Compound & Space group & Case & Theory & Remark & Result \\
\hline
bilayer of a-ZrO$_{2}$ on top of a-Al$_{2}$O$_{3}$ & - & O atom (bonded to 3 Zr at 2.01 to 2.19 Å; 2.5 Å from the defect's centre; 0.7 Å into the amorphous ZrO2 from the interface) at an O vacancy (charge 0; 1.9 Å into the amorphous ZrO2 from the interface) in a stack & PBEsol ΔSCF on HSE06 geometries & atoms' shifts narrowly missed their lab check; one small model of the interface & O 1s core-level shift (CLS) referenced to the same atom in the defect-free cell 0.05 eV; O 1s core-level shift in the initial-state approximation, with respect to the same atom in the absence of the defect 0.17 eV; contribution of final-state screening to the oxygen 1s XPS shift compared with the same atom without the defect -0.12 eV \\
bare Al(111) & - & O atom (in H2O; bonded to 2 H, and to Al of the surface) of reacted H2O2 (split into H2O (on Al) and O (on Al)), coverage 0.91 per nm² & PBEsol ΔSCF on r²SCAN+rVV10 geometries & not checked against measurements; other products may be lower & O 1s CLS (ref. O bonded to H and O in gaseous H$_{2}$O$_{2}$, work function of the adsorbate-free surface added) -2.32 eV \\
orthorhombic HfO2(100) on amorphous SiO2 & - & O atom (bonded to 1 Si at 1.60 Å and 1 Hf at 2.06 Å with an angle of 103°; 2.6 Å from the defect's centre; 0.9 Å into the amorphous SiO2 from the interface) at interstitial H (charge -1; 1.1 Å into the orthorhombic HfO2 from the interface) in a stack & HSE06 ΔSCF & atoms' shifts narrowly missed their lab check; one small model of the interface & O 1s core-level shift (CLS) referenced to the same atom in the defect-free cell -0.27 eV \\
bilayer of a-Al$_{2}$O$_{3}$ on top of a-InGaZn$_{4}$O$_{7}$ & - & O atom (bonded to 1 Ga at 1.84 Å, 2 Zn at 1.95 to 2.05 Å and 1 In at 2.21 Å; 3.0 Å from the defect's centre; 4.1 Å into the amorphous InGaZn4O7 from the interface) at C on O's site with added H (charge 0; spin moment 1 μB; 1.4 Å into the amorphous InGaZn4O7 from the interface) in a stack & PBEsol ΔSCF on HSE06 geometries & atoms' shifts narrowly missed their lab check; one small model of the interface; the mean of any spin-split line; includes a wider rearrangement of the stack; atoms move off their sites & ΔE$_{B}$(O 1s) referenced to the average line position inside the a-InGaZn$_{4}$O$_{7}$ layer without the defect 0.42 eV \\
amorphous In-Zn oxide (In:Zn = 2:1) & - & O atom (of a hydroxyl; neighbours In at 2.18 Å (which has 5 O), In at 2.22 Å (4 O), In at 2.59 Å (6 O); H at 0.991 Å; 0.99 Å from the defect) at an O vacancy holding two H (charge +2; as one H on metal and a hydroxyl; the missing O was bonded to 4 In; nearest metals In at 1.9 Å, In at 2.4 Å, In at 2.5 Å, In at 2.9 Å and Zn at 3.5 Å) & HSE06 ΔSCF on r²SCAN geometries & a learned potential made the glass; without the cell's charged background, about 0.2 eV higher per unit of positive charge & O 1s binding energy relative to the average for oxygen in the defect-free film 1.41 eV \\
surface-hydroxylated anatase TiO$_{2}$(001) (4.7 OH_t/nm²) & - & O atom (bonded to Mo, and to Ti of the surface) of intact adsorbed MoO2Cl2, adsorbed at a surface density of 0.78 × 10¹⁴ per cm² & r²SCAN ΔSCF on r²SCAN+rVV10 geometries & not checked against measurements; the real surface's full reconstruction is left out & ΔBE(O 1s) vs. O bonded to Mo in MoO$_{2}$Cl$_{2}$(g) -1.54 eV; O 1s binding-energy shift excluding final-state relaxation, relative to O bound to Mo in gaseous MoO$_{2}$Cl$_{2}$ 0.02 eV; final-state relaxation contribution to the O 1s chemical shift from oxygen bonded to molybdenum in the free MoO$_{2}$Cl$_{2}$ molecule -1.56 eV \\
alpha-SnO & P4/nmm & vacancy-N pair ($\mathrm{V_{O}}$–$\mathrm{N_{O}}$), charge -1, atom: O with 4 Sn at 2.17 to 2.32 Å and 1 N at 2.78 Å, 2.8 Å from the defect & r²SCAN ΔSCF & such values missed their lab check & ΔBE(O 1s) vs. defect-free bulk -0.32 eV; O 1s BE shift due to initial-state effects, relative to the perfect lattice -0.29 eV; final-state term of the O 1s CLS (referenced to the defect-free bulk) -0.03 eV \\
GeO2 on Ge(110) & - & O atom (bonded to 2 Ge at 1.74 to 1.77 Å with an angle of 132°; 3.3 Å from the defect's centre; 0.6 Å into the amorphous GeO2 from the interface) at a Ge dangling bond (backed by three Ge) (charge 0; spin moment 1 μB; 0.9 Å into the Ge from the interface) in a stack & HSE06 ΔSCF & atoms' shifts narrowly missed their lab check; one small model of the interface; the mean of any spin-split line & O 1s core-level shift (CLS) referenced to the same atom in the defect-free cell -0.04 eV \\